DFT results

Crystal & Functional & Static permittivity & experimental value \\
\hline
3C-carborundum & GGA-PBEsol & 10.4 & static permittivity = 9.72 (zincblende, low frequency) \\